Formula; Symmetry; Functional; Remark; Result
LiVO8I2; P21/c; r²SCAN with spin–orbit coupling; -; "valence spin splitting 0.00 meV; valence spin splitting coefficient α 0.00 eV Å; conduction spin splitting 0.00 meV; conduction spin splitting coefficient α 0.00 eV Å"
SnInZn2Rh4; P4/mmm; DFT (r2SCAN); metallic, and in good metals electrons carry most of the heat; "bulk over shear modulus 2.31; longitudinal sound speed 5.22 km/s; transverse sound speed 2.73 km/s; mean sound speed 3.06 km/s; Debye temperature 370 K; minimum lattice thermal conductivity 0.98 W/(m K)"
Ag3CrP2O8; C2/m; r²SCAN+U; -; largest spin moment within a sphere 2.44 μB
Zn6Au6Ca; P6/mmm; DFT (r2SCAN); -; "unscreened plasma energy of free electrons 5.29 eV; least unscreened plasma energy over polarisations 4.92 eV; lowest plasmon 10.86 eV; plasmonic quality −ε1/ε2 at 633 nm 1.1; sunlight absorbed by an opaque piece 23 %; daylight through a 10 nm film 24 %"
BaLaAuSe2S; Cmcm; r²SCAN with spin–orbit coupling; -; "valence spin splitting 0.00 meV; valence spin splitting coefficient α 0.00 eV Å; conduction spin splitting 0.00 meV; conduction spin splitting coefficient α 0.00 eV Å"
Ga4Rh2Mg3; C2/m; DFT (r2SCAN); -; "plasma frequency 5.80 eV; rms Fermi velocity 7.83 ×10⁵ m/s; resistivity times mean free path 12.0 ×10⁻¹⁶ Ω m²; lowest plasma frequency 4.54 eV; highest plasma frequency 6.65 eV; resistivity times mean free path along best axis 9.19 ×10⁻¹⁶ Ω m²"
C8H3Cl2CuNO4; P21/c; r²SCAN+rVV10; -; "quadrupole coupling size (N) 2.81 MHz; highest NQR line (N) 2.12 MHz"
Ir6RhMn; P4/mmm; DFT (r2SCAN); -; "mean Bader charge (Mn) 1.01 e; mean Bader charge (Rh) 0.18 e; mean Bader charge (Ir) -0.20 e"
GaBa3As3; Pnma; r²SCAN+rVV10; -; "hole mass (along b) 0.36 m_e; hole mass (along c) 1.4 m_e; hole mass (along a) 4.1 m_e"
Ir3InB2; Pmma; DFT (r2SCAN); -; "absorption of a small sphere in water (400 to 700 nm) 12 μm²/μm³; absorption of a small sphere in water (700 to 1350 nm) 6.3 μm²/μm³"
Cs2PtH6; Fm-3m; DFT (r2SCAN); -; "shear modulus 5.5 GPa; Young's modulus 14.5 GPa; Poisson ratio 0.33; density 4.29 g/cm³; hydrostatic bulk modulus 14.0 GPa; universal anisotropy index 0.00"
CrPbKCl6; P312; r²SCAN+U+rVV10; -; "band centre from the valence band top (filled shells, Cr 3d) -2.36 eV; electrons per atom (filled shells, Cl 3p) 5.5; band centre from the valence band top (filled shells, Cl 3p) -1.98 eV"
KNd(SO4)2·H2O; P21/c; DFT (r2SCAN); -; volume 13 Å³ per atom
Rh3Sr2; Cmce; DFT (r2SCAN); -; "interband ε2 (3 eV) 13; interband ε2 (5 eV) 4.9"
PdNi2Hf2; P4/mbm; DFT (r2SCAN); -; "field gradient Vzz (Hf) 8.29 ×10²¹ V/m²; field gradient's asymmetry (Hf) 0.88; quadrupole coupling size (Hf) 675 MHz; highest NQR line (Hf) 133 MHz; field gradient Vzz (Ni) 8.01 ×10²¹ V/m²; field gradient's asymmetry (Ni) 0.07"
Y3Zn2; P4/mmm; DFT (r2SCAN); -; volume 25 Å³ per atom
VNi14Rh; Amm2; DFT (r2SCAN); -; magnetic moment 0.5 μB per atom
Co2Fe5; R-3m; DFT (r2SCAN); -; states at the Fermi level 0.29 per eV per atom
Hf2La3N6; I4/mmm; DFT (r2SCAN); -; "plasma frequency 2.07 eV; rms Fermi velocity 3.24 ×10⁵ m/s; resistivity times mean free path 41.9 ×10⁻¹⁶ Ω m²; lowest plasma frequency 0.27 eV; highest plasma frequency 2.53 eV; resistivity times mean free path along best axis 28.2 ×10⁻¹⁶ Ω m²"
ReMgLi4O6; C2; hybrid DFT (HSE06); -; theoretical band gap 1.7 eV
PdYbSb; Pnma; DFT (r2SCAN); -; "interband ε2 (0.5 eV) 44; interband ε2 (0.75 eV) 33; interband ε2 (1 eV) 12; interband ε2 (1.25 eV) 9.0; interband ε2 (1.5 eV) 8.4; interband ε2 (2 eV) 9.0"
IrFeBa2O6; P-3m1; r²SCAN+U; -; "elastic constant (C11) 244 GPa; elastic constant (C12) 91.4 GPa; elastic constant (C13) 88.7 GPa; elastic constant (C33) 260 GPa; elastic constant (C44) 60.4 GPa; elastic constant (C14) -6.0 GPa"
W2MnYO8; P-1; r²SCAN+U; -; "elastic constant (C45) 2.1 GPa; elastic constant (C46) -10.9 GPa; elastic constant (C56) 5.7 GPa"
Li2Sr8B22O43H2; P-1; DFT (r2SCAN); -; "nearest neighbours (H–O) 0.96 Å; nearest neighbours (B–O) 1.33 Å; nearest neighbours (Li–O) 1.91 Å; nearest neighbours (Sr–O) 2.50 Å"